Simulation summary

At the GGA-PBEsol level, RbCuF6 (R-3) (on the lattice of CsCuF6) shows a shear modulus (Hill average) of 2.58 GPa, a Young's modulus (Hill average) of 6.85 GPa, an elastic constant C11 of 10.85 GPa, an elastic constant C12 of 4.62 GPa, an elastic constant C13 of 4.33 GPa and an elastic constant C33 of 12.60 GPa.
At the MACE-MPA-0 (machine-learned potential) level, In5P2As2Sb (C2) shows a shear modulus (Hill average) of 22.14 GPa, a Young's modulus (Hill average) of 58.53 GPa, a Poisson's ratio (Hill average) of 0.322, a Vickers hardness (empirical estimate) of 3.344 GPa, a longitudinal speed of sound in a polycrystal of 4.051 km/s and a transverse speed of sound in a polycrystal of 2.077 km/s.
According to rev-vdW-DF2, gamma-GeSe has a shear modulus (Hill average) of 20.41 GPa, a Young's modulus (Hill average) of 50.16 GPa, an elastic constant C11 of 96.99 GPa, an elastic constant C12 of 32.05 GPa, an elastic constant C13 of 10.91 GPa and an elastic constant C33 of 29.76 GPa.
At the PET-MAD-S 1.6 (machine-learned potential) level, KHg₂F₅ (Immm) shows a shear modulus (Hill average) of 12.74 GPa, a Young's modulus (Hill average) of 35.38 GPa, a Poisson's ratio (Hill average) of 0.388, a longitudinal speed of sound in a polycrystal of 3.118 km/s, a transverse speed of sound in a polycrystal of 1.333 km/s and an elastic Debye temperature of 179.9 K.
At the SevenNet-0 (machine-learned potential) level, MgTiN2 (R-3m) shows a shear modulus (Hill average) of 105.5 GPa, a Young's modulus (Hill average) of 264.3 GPa, an elastic constant C11 of 347.4 GPa, an elastic constant C12 of 101.5 GPa, an elastic constant C13 of 92.47 GPa and an elastic constant C33 of 337.2 GPa.
At the PET-OMat-S (machine-learned potential) level, AlGaSnBi2 (P42/mmc) shows a shear modulus (Hill average) of 5.21 GPa, a Young's modulus (Hill average) of 15.08 GPa, a highest zone-centre vibration of the computed cell of 201.5 cm⁻¹, an energy relative to the P4/nmm order of -0.192 meV/atom and a Poisson's ratio (Hill average) of 0.447.
At the EAM (force field) level, L12 Ni3Fe (Pm-3m) shows a shear modulus (Hill average) of 69.89 GPa, a Young's modulus (Hill average) of 182.9 GPa, an elastic constant C11 of 202.1 GPa, an elastic constant C12 of 137.8 GPa, an elastic constant C44 of 116.8 GPa and a Poisson's ratio (Hill average) of 0.308. As measured, it has a C11 of 246 GPa (298 K), a C12 of 148 GPa (298 K) and a C44 of 124 GPa (298 K).
At the PET-OMat-S (machine-learned potential) level, Y₄AgAl₃ (Pmm2) shows a shear modulus (Hill average) of 27.59 GPa, a Young's modulus (Hill average) of 71.42 GPa, a Poisson's ratio (Hill average) of 0.294, a longitudinal speed of sound in a polycrystal of 4.553 km/s, a transverse speed of sound in a polycrystal of 2.457 km/s and an elastic Debye temperature of 280.3 K.
According to PET-OMAD-S (machine-learned potential), Li₂TlGaSe₄ (Ama2) has a shear modulus (Hill average) of 13.36 GPa, a Young's modulus (Hill average) of 35.21 GPa, a highest zone-centre vibration of the computed cell of 420.1 cm⁻¹, an energy relative to the I-4 order of 26.17 meV/atom, a Poisson's ratio (Hill average) of 0.317 and a longitudinal speed of sound in a polycrystal of 3.143 km/s.
According to SevenNet-0 (machine-learned potential), LaPtSbO₆ (P3̄1c) has a shear modulus (Hill average) of 41.72 GPa, a Young's modulus (Hill average) of 112.3 GPa, a highest zone-centre vibration of the computed cell of 623.3 cm⁻¹, an energy relative to the P312 order of -0.615 meV/atom, a Poisson's ratio (Hill average) of 0.346 and a longitudinal speed of sound in a polycrystal of 4.991 km/s.
At the MACE-MPA-0 (machine-learned potential) level, Zr4Ti2VBi (Amm2) shows a shear modulus (Hill average) of 29.35 GPa, a Young's modulus (Hill average) of 79.28 GPa, a Poisson's ratio (Hill average) of 0.351, a longitudinal speed of sound in a polycrystal of 4.187 km/s, a transverse speed of sound in a polycrystal of 2.009 km/s and an elastic Debye temperature of 245.4 K.
According to GGA-PBEsol, K₂PdSe₂ (Cmc2₁) has a shear modulus (Hill average) of 11.49 GPa, a Young's modulus (Hill average) of 30.56 GPa, a Poisson's ratio (Hill average) of 0.330, a longitudinal speed of sound in a polycrystal of 3.293 km/s and a transverse speed of sound in a polycrystal of 1.659 km/s.
According to SevenNet-0 (machine-learned potential), TaCr₂Co₅ (Cmmm) has a shear modulus (Hill average) of 55.51 GPa, a Young's modulus (Hill average) of 152.1 GPa, a Poisson's ratio (Hill average) of 0.370, a longitudinal speed of sound in a polycrystal of 5.112 km/s, a transverse speed of sound in a polycrystal of 2.323 km/s and an elastic Debye temperature of 343.5 K.
At the PET-MAD-S 1.6+D3(BJ) (machine-learned potential) level, Zr₄N₄AtI₃ (P1̄) shows a shear modulus (Hill average) of 26.65 GPa, a Young's modulus (Hill average) of 65.26 GPa, a highest zone-centre vibration of the computed cell of 712.2 cm⁻¹, an energy relative to the Fmm2 order of -0.966 meV/atom and a Poisson's ratio (Hill average) of 0.224.
At the SG4 level, LiVRuSi (F-43m) (on the lattice of LiTaRuSi) shows a shear modulus (Hill average) of 76.81 GPa, a Young's modulus (Hill average) of 190.9 GPa, an elastic constant C11 of 188.8 GPa, an elastic constant C12 of 90.97 GPa and an elastic constant C44 of 104.0 GPa.
At the vdW-DF2 level, CoTeBr (P3m1) (in the unit cell of RhTeBr) shows a shear modulus (Hill average) of 11.72 GPa, a Young's modulus (Hill average) of 29.04 GPa, an elastic constant C11 of 67.33 GPa, an elastic constant C12 of 17.03 GPa and an elastic constant C13 of 6.02 GPa.
At the Stillinger-Weber (force field) level, CdHg4S2Se3 (Imm2) shows a shear modulus (Hill average) of 23.13 GPa, a Young's modulus (Hill average) of 61.25 GPa, a Poisson's ratio (Hill average) of 0.324, a longitudinal speed of sound in a polycrystal of 3.435 km/s, a transverse speed of sound in a polycrystal of 1.752 km/s and an elastic Debye temperature of 195.3 K.
At the EAM (force field) level, MgFePd6 (Cmmm) shows a shear modulus (Hill average) of 35.70 GPa, a Young's modulus (Hill average) of 99.67 GPa, a highest zone-centre vibration of the computed cell of 364.4 cm⁻¹, an energy relative to the I4mm order of 8.421 meV/atom, a Poisson's ratio (Hill average) of 0.396 and a longitudinal speed of sound in a polycrystal of 4.575 km/s.
According to MACE-MPA-0 (machine-learned potential), VNi6Si (P4/mmm) has a shear modulus (Hill average) of 106.9 GPa, a Young's modulus (Hill average) of 275.2 GPa, an elastic constant C11 of 330.8 GPa, an elastic constant C12 of 160.5 GPa, an elastic constant C13 of 165.6 GPa and an elastic constant C33 of 300.8 GPa.
According to EAM (force field), PtAg₃ (I4/mmm) has a shear modulus (Hill average) of 45.15 GPa, a Young's modulus (Hill average) of 122.8 GPa, an elastic constant C11 of 180.7 GPa, an elastic constant C12 of 125.6 GPa, an elastic constant C13 of 130.5 GPa and an elastic constant C33 of 183.1 GPa.
According to PET-OMat-S (machine-learned potential), FePd₆Co (P4/mmm) has a shear modulus (Hill average) of 63.47 GPa, a Young's modulus (Hill average) of 166.0 GPa, an elastic constant C11 of 193.7 GPa, an elastic constant C12 of 120.2 GPa, an elastic constant C13 of 117.8 GPa and an elastic constant C33 of 194.7 GPa.
At the LDA level, ScSeTe (P1̄) shows a shear modulus (Hill average) of 25.95 GPa, a Young's modulus (Hill average) of 66.93 GPa, a Poisson's ratio (Hill average) of 0.290, a longitudinal speed of sound in a polycrystal of 3.951 km/s, a transverse speed of sound in a polycrystal of 2.150 km/s and an elastic Debye temperature of 244.9 K.
According to PET-OMat-S (machine-learned potential), RuRh₄Ni₅ (P3m1) has a shear modulus (Hill average) of 88.70 GPa, a Young's modulus (Hill average) of 234.7 GPa, an elastic constant C11 of 367.6 GPa, an elastic constant C12 of 161.8 GPa, an elastic constant C13 of 142.5 GPa and an elastic constant C33 of 361.8 GPa.
At the MACE-MPA-0 (machine-learned potential) level, MnWB (P4/mbm) (in the unit cell of MoWB) shows a shear modulus (Hill average) of 96.65 GPa, a Young's modulus (Hill average) of 230.5 GPa, an elastic constant C11 of 259.8 GPa, an elastic constant C12 of 71.08 GPa, an elastic constant C13 of 59.89 GPa and an elastic constant C33 of 227.4 GPa.
At the PET-OMat-S (machine-learned potential) level, Hf₃Fe₂Ni (I4/mmm) (I4/mmm chemical order, 67% hetero-pairs) shows a shear modulus (Hill average) of 58.28 GPa, a Young's modulus (Hill average) of 155.5 GPa, a highest zone-centre vibration of the computed cell of 207.9 cm⁻¹, an energy relative to the P4/mmm order of 7.247 meV/atom, a Poisson's ratio (Hill average) of 0.334 and a longitudinal speed of sound in a polycrystal of 4.325 km/s.
At the EAM (force field) level, TiAg (P4/mmm) shows a shear modulus (Hill average) of 29.47 GPa, a Young's modulus (Hill average) of 81.37 GPa, an elastic constant C11 of 189.2 GPa, an elastic constant C12 of 66.05 GPa, an elastic constant C13 of 96.34 GPa and an elastic constant C33 of 131.2 GPa.
At the PET-OMat-S (machine-learned potential) level, Pd5Mg (C2/m) shows a shear modulus (Hill average) of 45.24 GPa, a Young's modulus (Hill average) of 122.4 GPa, a Poisson's ratio (Hill average) of 0.352, a longitudinal speed of sound in a polycrystal of 4.470 km/s, a transverse speed of sound in a polycrystal of 2.135 km/s and an elastic Debye temperature of 286.6 K.
According to GGA-PBEsol, H₄PbNCl₃ (R3) has a shear modulus (Hill average) of 6.50 GPa, a Young's modulus (Hill average) of 18.14 GPa, an elastic constant C11 of 35.57 GPa, an elastic constant C12 of 26.18 GPa and an elastic constant C13 of 23.84 GPa.
According to MACE-MPA-0 (machine-learned potential), CaMgPb2P4 (Ama2) has a shear modulus (Hill average) of 4.37 GPa, a Young's modulus (Hill average) of 12.60 GPa, a highest zone-centre vibration of the computed cell of 353.4 cm⁻¹, an energy relative to the I-4 order of 25.60 meV/atom, a Poisson's ratio (Hill average) of 0.441 and a longitudinal speed of sound in a polycrystal of 3.132 km/s.
According to PET-OMat-S (machine-learned potential), Fe7Si (I4/mmm) has a shear modulus (Hill average) of 82.91 GPa, a Young's modulus (Hill average) of 211.3 GPa, an elastic constant C11 of 289.1 GPa, an elastic constant C12 of 47.57 GPa, an elastic constant C13 of 126.7 GPa and an elastic constant C33 of 223.7 GPa.
At the PET-OMat-S (machine-learned potential) level, Sr₂CoPd₃Al₄ (P4̄m2) shows a shear modulus (Hill average) of 25.19 GPa, a Young's modulus (Hill average) of 67.85 GPa, an elastic constant C11 of 109.6 GPa, an elastic constant C12 of 48.96 GPa, an elastic constant C13 of 63.32 GPa and an elastic constant C33 of 94.33 GPa.
According to GGA-PBEsol, Ga₅N₂P₂As (Imm2) has a shear modulus (Hill average) of 60.01 GPa, a Young's modulus (Hill average) of 151.8 GPa, a Poisson's ratio (Hill average) of 0.265, a Vickers hardness (empirical estimate) of 9.062 GPa and a longitudinal speed of sound in a polycrystal of 6.036 km/s.